{"compound": "Li2NaZnF6", "space_group": "Fm-3m", "method": "SevenNet-0 (machine-learned potential)", "formation energy [eV/atom]": -2.2}